HISS run on Fe3Ni4Al in I4/mmm finished: magnetic moment = 1.39 μ_B/atom
PET-OMat-S (machine-learned potential) run on hexagonal Y10In3Sn3 in P-62m, No. 189, neutral yttrium vacancy defect (next to 3 In, 3 Sn and 2 Y), 32-atom cell, from the pure elements finished: defect formation energy = 2.36 eV
HSE06 run on monoclinic Hf2Ta3Si4 in P2_1/c, No. 14, (010) surface, 10.2 Å film (remark: doubtful: the average over energy may be far from the value at the Fermi level itself, and can even change the other way) finished: electronic DOS in a window of about ±0.2 eV centered on the Fermi energy = 0.313 states/eV per atom
B3LYP run on CuI in P-3m1 finished: calculated maximum gap around the Fermi energy = 3.350 eV, calculated highest occupied to lowest unoccupied eigenvalue gap = 3.350 eV; vs experimental value: CuI (sphalerite, F-43m): band gap 2.95 eV (298 K, direct)
HSE06 run on tetragonal La2Pt4ZnGa3 in P-4m2, No. 115, neutral platinum vacancy defect (site 2 of 3), 30-atom cell, from the pure elements (remark: doubtful: it includes the strain energy of another functional's geometry) finished: defect formation energy = 1.66 eV
HSE06 run on orthorhombic CaLaIr in Pnma, No. 62, hafnium at the calcium position, 1 in 8 (remark: doubtful: it includes the strain energy of another functional's geometry) finished: substitution energy = 0.42 eV
mBEEF run on rhombohedral AlBiS2 in R-3m, No. 166, (11-20) surface, 10.5 Å film finished: calculated smallest valence-to-conduction band gap at the same k-point = 0.886 eV
PBEsol run on rhombohedral Ni3Sn2 in R-3m, No. 166, (10-11) surface, 17.6 Å film finished: work function φ = 4.54 eV
r2SCAN run on tetragonal Pd4As in P-42_1c, No. 114, (001) surface, 8.5 Å film finished: work function φ = 4.65 eV
BLYP run on trigonal SrMg2F6 in P-31m, No. 162 finished: calculated energy band gap = 7.24 eV
HSE06 run on trigonal YSnSbO6 in P-31m, No. 162 finished: calculated energy band gap = 3.60 eV
HSE06 run on Bi4Si3O12 in I-43d, Au substituting for Bi, 1 in 8 finished: substitution energy = 5.34 eV
PBEsol run on stannite Cu2HgGeS4 in I-42m, As substituting for Hg, 1 in 4 (remark: doubtful) finished: net magnetic moment of the simulation cell (spin only) = 0.185 Bohr magnetons, largest atomic spin magnetic moment = 0.051 Bohr magnetons
HSE06 run on Sc5InN6 in Pmmm, C substituting for N (site 2 of 4), 1 in 12 (remark: doubtful: the k-mesh, or the interpolation on it, may be too coarse) finished: calculated maximum gap around the Fermi energy = 1.071 eV
r2SCAN run on Ga5P2As2Sb in C2, Ge substituting for As, 1 in 6 finished: a-axis lattice constant = 12.65 Å, b = 5.657 Å, c = 8.964 Å, doped-site bond distance d_avg, averaged over the 4 nearest neighbours = 2.427 Å, relative change in volume per atom = 0.100 %
HSE06 run on Sn4Ge3Si5 in Pm, neutral Ge vacancy (site 2 of 3), 24-atom cell finished: calculated highest occupied to lowest unoccupied eigenvalue gap = 0.000 eV
HSE06 run on monoclinic NaZr2VF11 in C2/m, No. 12, chlorine at the fluorine position (site 4 of 5), 1 in 22 (remark: doubtful: it includes the strain energy of another functional's geometry) finished: substitution energy = 2.74 eV
PBEsol run on cubic IrCoGe2 in Fm-3m, No. 225, (110) surface, 4.2 Å film finished: calculated energy band gap = 0.00 eV
SOGGA run on LaAt3, two-dimensional (2D) nanosheet finished: calculated maximum gap around the Fermi energy = 1.801 eV, calculated highest occupied to lowest unoccupied eigenvalue gap = 1.801 eV
HSE06 run on orthorhombic YAsS in Pnma, No. 62, (010) surface, 7.5 Å film finished: ionization energy = 5.17 eV
HLE16 run on rhombohedral CuBiS2 in R-3m, No. 166, (11-20) surface, 4.2 Å film finished: calculated energy band gap = 2.53 eV; vs experimental value: bulk CuBiS2 (Pnma): band gap 1.65 eV
r²SCAN+SOC run on tetragonal W2Mo3 in I4/mmm, No. 139 finished: electronic DOS in a window of about ±0.2 eV centered on the Fermi energy = 0.480 states/eV per atom
r2SCAN run on cubic ZrAuGa in F-43m, No. 216, (110) surface, 17.6 Å film finished: calculated energy band gap = 0.00 eV
r2SCAN run on tetragonal Ti2TaCo3 in P4/mmm, No. 123, niobium at the titanium position, 1 in 8 finished: substitution energy = 1.14 eV
PET-OMat-S (machine-learned potential) run on trigonal PtSSe in P-3m1, No. 164, indium at the platinum position, 1 in 8 (remark: doubtful: it includes the strain energy of another functional's geometry) finished: substitution energy = 0.31 eV
r2SCAN run on cubic TiCu2Al in Fm-3m, No. 225, nickel at the aluminum position, 1 in 8 finished: a-axis lattice constant = 5.957 Å, doped-site bond distance d_avg, averaged over the 8 nearest neighbours = 2.571 Å, relative change in volume per atom = -1.164 %
PBEsol run on rhombohedral Pd3AuP8 in R-3, No. 148, neutral interstitial oxygen, 24-atom cell finished: electronic DOS in a window of about ±0.4 eV centered on the Fermi energy = 0.320 states/eV per atom
r2SCAN run on rhombohedral SrPtO3 in R-3, No. 148, (11-20) surface, 5.5 Å film finished: work function φ = 4.58 eV
r2SCAN run on monoclinic Hf2S3 in C2/m, No. 12, (010) surface, 10.6 Å film finished: ⟨dNN⟩ = 2.490 Å, distance between the top and bottom atomic planes of the slab = 9.082 Å, separation of the closest pair of atoms = 2.424 Å
PET-OMat-S (machine-learned potential) run on tetragonal TaCo2Cu in P4/mmm, No. 123, neutral tantalum antisite on the cobalt site, 32-atom cell, from the pure elements finished: defect formation energy = 1.77 eV
vdW-DF3-opt1 run on Cs2SnZn2Te4 in C2/m, (010) surface, 4.5 Å film finished: electron affinity = 3.12 eV
r2SCAN run on BaMg2Au2 in I4/mmm, Ag substituting for Au, 1 in 10 finished: a-axis lattice constant = 4.466 Å, c = 12.72 Å, doped-site bond distance d_avg, averaged over the 5 nearest neighbours = 2.872 Å, relative change in volume per atom = 0.444 %